We ran r2SCAN+rVV10 on Al<sub>2</sub>GaP<sub>3</sub> [No. 9] and found that its r2SCAN-BTE phonon thermal conductivity at room temperature, maximised over all directions is 40.12 W/mK. We ran r2SCAN on the (11-20) surface of Y3Rh4Hg [R-3m] and found that its surface energy is 1.4 J m⁻². We ran r2SCAN, intrinsic part, bands filled at 300 K on CGa<sub>2</sub>Mo<sub>2</sub> [No. 194] and found that its SHC for spin along the spin-current direction (r2SCAN) is 23 ħ/e S/cm and its spin Hall conductivity (r2SCAN) is 25 ħ/e S/cm. We ran r2SCAN+rVV10 on HgTe<sub>2</sub>Y<sub>3</sub>(103) surface [No. 71] and found that its workfunction is 3.4 eV. Measurements on AlN3Ti4 (P63/mmc) find a shear modulus of 127 GPa (polycrystal, under 1 vol% TiN) and a Young's modulus of 310 GPa (polycrystal, less than 1 vol% TiN). When AlN<sub>3</sub>Ti<sub>4</sub> MAX phase is calculated with r2SCAN+rVV10, the shear modulus G is 166 GPa and the modulus of elasticity in tension is 397 GPa. When AcHf<sub>2</sub>N<sub>3</sub>(01-12) surface [No. 164] is calculated with r2SCAN, the surface energy is 1.2 J m⁻². We ran anisotropic Eliashberg theory in r2SCAN on CdNa<sub>7</sub> [No. 225] and found that its r2SCAN superconducting critical temperature from the anisotropic Eliashberg equations with any spin–orbit coupling (SOC) correction applied is 0.3 K. When Sr2ZnUO6 [P21/c] is calculated with r2SCAN, the cell volume per atom is 14 A^3/atom. In experiments on WO3 (P21/c), the density is 7.16 g/cm³ (specific gravity) and the cohesive energy is 2439.8 kJ/mol, or 6.3217 eV per atom (atomisation enthalpy at 298 K). We ran r2SCAN on monoclinic WO3 [P21/c] and found that its density ρ is 7.18 g cm⁻³, its E<sub>hull</sub> (compound itself excluded from the hull) is -48 meV per atom and its atomization energy per atom is 6.44 eV atom⁻¹. We ran r2SCAN on PbSc4Se3 [I4/mmm] and found that its bulk elastic modulus is 79 GPa. When Mg3MoN4 [Pmn21] is calculated with r2SCAN, the formation energy is -1.0 eV atom⁻¹. We ran HSE06 on MoN<sub>4</sub>Sc<sub>3</sub> [No. 217] and found that its total magnetic moment per atom is 0.0 μB per atom. We ran r2SCAN on MoTi [No. 65] and found that its electrical resistivity of a square nanowire 8 nm wide at room temperature (r2SCAN, with any SOC correction) is 24.2 μΩ·cm, its τ<sub>Drude</sub>(300 K) is 5.09 fs, its phonon-limited resistivity at 77 K from the Ziman formula (r2SCAN, including any spin-orbit correction) is 2.89 μΩ·cm, its unscreened plasma frequency ω<sub>p</sub> from the r²SCAN functional is 6.98 eV, its temperature coefficient of the phonon-limited resistivity at room temperature (r2SCAN, with any spin-orbit correction) is 0.367 % per K and its ρ<sub>max</sub>/ρ<sub>min</sub> over directions (r2SCAN, SOC-corrected where applicable) is 1.14. When Bi<sub>3</sub>MgO<sub>6</sub>(11-20) surface [No. 148] is calculated with r2SCAN, the surface energy is 0.2 J m⁻². When CIn<sub>2</sub>S [No. 122] is calculated with Boltzmann equation in r2SCAN, the ratio of coherence conductivity κ<sub>c</sub> to total lattice thermal conductivity κ<sub>L</sub> at room temperature (BTE with the r2SCAN functional) is 0.72 %, the lattice thermal conductivity anisotropy ratio κ<sub>max</sub>/κ<sub>min</sub> at room temperature (BTE, r2SCAN) is 1.11, the smallest principal value of the lattice thermal conductivity tensor at room temperature from the Boltzmann transport equation with r²SCAN is 15.05 W/mK, the ⟨Γ/ω⟩ (phonon BTE, r2SCAN, 300 K) is 0.68 %, the κ<sub>l</sub>,avg (300 K, phonon BTE, r2SCAN) is 15.58 W/mK and the r²SCAN κ<sub>l</sub>,avg at room temperature and grain size d = 20 nm is 3.06 W/mK. We ran r2SCAN on Ge<sub>2</sub>Pd<sub>8</sub>Si [No. 12] and found that its density ρ is 10.40 g cm⁻³, its E<sub>hull</sub> (compound itself excluded from the hull) is 27 meV per atom, its atomization energy per atom is 4.61 eV atom⁻¹ and its total DOS at the Fermi energy is 0.33 per eV per atom. When cesium erbium telluride (Cs3ErTe3) [No. 12] is calculated with HSE06, the density ρ is 4.17 g cm⁻³ and the E<sub>hull</sub> (compound itself excluded from the hull) is 17 meV per atom. We ran r2SCAN+rVV10 on Ta2Mo2O11 [R-3m] and found that its bulk elastic modulus is 55 GPa. We ran r2SCAN on Au<sub>4</sub>NaSr<sub>2</sub> [No. 2] and found that its root-mean-square Fermi speed ⟨v_F²⟩^(1/2) is 5.79 10⁵ m/s, its ħω_p,a is 2.76 eV, its ħω_p,b is 2.81 eV and its plasma frequency along the c axis is 2.87 eV. We ran r2SCAN on O<sub>10</sub>SnTi<sub>4</sub> [No. 2] and found that its total magnetic moment per atom is 0.0 μB per atom. We ran r2SCAN on Sr2ZnIrO6 [I4/m] and found that its largest atomic magnetic moment is 1.14 μB, its magnetic polarization J is 0.00 T and its ferromagnetic stabilization energy relative to the lowest competing magnetic order is -51 meV per magnetic atom. When CdRb<sub>2</sub>SnTe<sub>4</sub> [No. 121] (gap: G0W0) is calculated with r2SCAN with the gap of G₀W₀@r2SCAN, with independent particles, the largest principal static electronic refractive index n(0) is 2.60 and the oscillator energy in the single-oscillator model of refractive index dispersion is 4.9 eV. When the (010) surface of MgCrO<sub>4</sub> (magnesium chromate) [No. 63] (nonmagnetic calculation) is calculated with r2SCAN+rVV10, the surface energy is 0.8 J m⁻². When In<sub>2</sub>KSb<sub>2</sub> [No. 12] is calculated with r2SCAN+rVV10, the cell volume per atom is 34 A^3/atom. We ran r2SCAN with the gap of HSE06, with independent particles on ordered MgTe<sub>0.25</sub>Se<sub>0.75</sub> [No. 31] and found that its k<sub>film</sub>(193 nm) is 1.84 and its 193 nm refractive index (RI) of the film is 2.30. When CuLi<sub>5</sub>O<sub>8</sub>P<sub>2</sub> [No. 6] (temperature: 300) is calculated with HSE06, the c-axis lattice thermal conductivity at room temperature from the Boltzmann transport equation with HSE06 is 3.28 W/mK. We ran r2SCAN on XA-type CoFe<sub>2</sub>Si (temperature: 300) (remark: without scattering by electrons or spins; metallic, and in good metals electrons carry most of the heat; the lattice part leaves out scattering by electrons, so may be too high) and found that its r2SCAN-BTE phonon thermal conductivity at room temperature, maximised over all directions is 31.61 W/mK, its direction-averaged phonon thermal conductivity of the isotopically pure crystal at room temperature from the Boltzmann transport equation with r2SCAN is 32.47 W/mK, its r2SCAN-BTE κ<sub>l</sub> ∥ a at room temperature is 31.61 W/mK, its κ<sub>ph</sub>(300 K) parallel to b from the Peierls–Boltzmann equation at the r²SCAN level is 31.61 W/mK and its c-axis lattice thermal conductivity at room temperature from the Boltzmann transport equation with r2SCAN is 31.61 W/mK. When SbSc<sub>5</sub>Se<sub>4</sub> [No. 71] is calculated with r2SCAN, the cell volume per atom is 21 A^3/atom. We ran r2SCAN+rVV10 on HoRh<sub>3</sub>Si<sub>7</sub>(11-20) surface [No. 167] and found that its surface energy is 1.8 J m⁻². Experiment gives Zr2SnC (P63/mmc) a Young's modulus of 178 GPa (211 MAX phase). We ran r2SCAN on zirconium tin carbide MAX phase [No. 194] and found that its shear modulus G is 87 GPa and its modulus of elasticity in tension is 215 GPa. We ran r2SCAN on MgMn2SnO6 [R3] (remark: without LO-TO splitting) and found that its highest phonon wavenumber at q = 0 (without LO–TO splitting) is 619 cm-1. We ran Meep, on PBEsol on Ir<sub>2</sub>PY [No. 141] (gap: HSE06, wavelength: 365, period: 100, width: 30, height: 150) and found that its extinction ratio of the wire-grid polariser at a wavelength of 365 nm is 28.7 dB and its wire-grid polarizer transmittance at 365 nm is 65 %.